Q: What does rev-vdW-DF2//r2SCAN+rVV10 give for the etch step (*Ge)3GeBr + Br(g) → (*Ge)2GeBr2 + *Ge• (Br• breaking the Ge-Ge back bond) on Ge(111) with one H on each top Ge atom (1.25 nm² cell) (remark: not checked against measurements; its electronic state is in doubt; without the halogen atom's spin-orbit coupling)?
A: The ΔE_rxn (separated reactants → product) is -0.77 eV.

Q: What does HSE give for a Ti substitutional on Hf next to H in an interstitial position (Ti_{Hf}–H_{i}) in ferroelectric orthorhombic hafnium oxide (charge 0, spin 1/2, about C1 symmetry, nucleus: Ti with 7 O at 2.08 to 2.34 Å and 1 H at 2.30 Å, part of the defect and with the most spin) (remark: transition-metal guests' couplings missed their lab check; much of the isotropic part may be the PAW potential's error; the electron may be partly the host's own; the orbital term is left out, and may be large)?
A: The smallest-magnitude principal value of the ⁴⁷Ti hyperfine tensor is 18.4 MHz, the intermediate-magnitude principal value of the ⁴⁷Ti hyperfine tensor is 37.2 MHz, the largest-magnitude principal value of the ⁴⁷Ti hyperfine tensor is 80.1 MHz and the core-polarization contribution to the ⁴⁷Ti isotropic hyperfine coupling is 62.0 MHz.

Q: What does r2SCAN+rVV10 give for a shorted capacitor of polar (Pca21) Hf0.5Zr0.5O2 (001) on Ti-ended TiN(111) and under Ta-ended TaN(111) (8 cation planes thick, ordered alloy, rock-salt TiN and rock-salt TaN strained to fit the film, abrupt single-domain model, polarization counted from cubic fluorite, polarized away from the top interface, planes counted from the interface that the polarization points away from) (remark: not checked against measurements; an electrode reconstructed; the film became distorted at an interface)?
A: The DOS at the Fermi level in cation layer 1 is 0.28 per eV per cation, the DOS at the Fermi level in cation layer 2 is 0.016 per eV per cation, the DOS at the Fermi level in cation layer 3 is 0.0019 per eV per cation, the DOS at the Fermi level in cation layer 4 is 0.00033 per eV per cation, the DOS at the Fermi level in cation layer 5 is 0.0011 per eV per cation and the DOS at the Fermi level in cation layer 6 is 0.014 per eV per cation.

Q: What does DD-r2SCAN give for a Tc substitutional on Si (Tc_{Si}) in low quartz (silica) (net spin 3 μB at charge 0 and 4 μB at charge -1) (remark: such values missed their lab check)?
A: The E_em for electron capture at q = 0 (vertical, if radiative) is 2.57 eV, the vertical optical ionization energy, electron to the conduction band, initial charge state -1 is 6.08 eV, the E_em^vert (h⁺ capture, initial q = -1) is 4.50 eV and the vertical photoionisation energy for hole release from charge state 0 is 8.01 eV.

Q: What does rev-vdW-DF2 give for a single O adatom on bare anatase TiO2(101) (remark: the same calculation in r2SCAN+rVV10 missed its lab check on barriers)?
A: The ΔE_hop, second easiest direction is 1.339 eV.

Task: estimate the r2SCAN+rVV10//rev-vdW-DF2 result for the reaction SiHCl3* → SiCl3* + H* on Si-terminated MnP-type RhSi(011) (axes b < a < c) precovered with 12.6 Si per nm² (1.58 nm² cell) (remark: the same calculation in rev-vdW-DF2 missed its lab check on clean surfaces' barriers; the search may have missed a lower arrangement of the layer).
Answer: transition-state energy relative to the adsorbed reactant 0.35 eV and TS energy vs. gas-phase reactant -0.10 eV

Task: estimate the r2SCAN molecular dynamics result for one impact of a neutral 25 eV He atom on F/Si(100) at a coverage of 13.5 atoms/nm² (starting from the clean p(2×2) buckled-dimer surface) (incident along the normal, on a line that passes 0.72 Å from F 1.0 Å above the top and 1.81 Å from Si 0.2 Å below the top, slab at 0 K) (remark: one trajectory, not a mean).
Answer: kinetic energy of the atoms remaining in or on the target in the last MD frame (271 fs) 7.85 eV, increase in potential energy at the end of the 271 fs run 6.62 eV and dissipated energy E_diss from damping that mimics the surrounding solid (end of run, 271 fs) 3.90 eV

Q: What does HSE give for a single Si vacancy in the near-interface region of SiO2 on (111)-oriented Si (0.9 Å into the Si from interface 1, at a site bonded to 1 O + 3 Si) (remark: one site in one model; one charge is only metastable; includes a wider rearrangement of the stack; the carrier is trapped on other atoms nearby; its rebonding leaves an atom further out short of a bond; this method missed its lab check)?
A: The thermodynamic transition level ε(-1/-2) relative to the Si valence band maximum is 1.62 eV, the trap level depth E_c − E_t for the -1/-2 transition, relative to E_c of silicon is -0.49 eV, the (-1/-2) charge transition level above the VBM of amorphous SiO2 is 5.12 eV and the depth of the (-1/-2) defect level below the conduction band edge of amorphous SiO2 is 2.35 eV.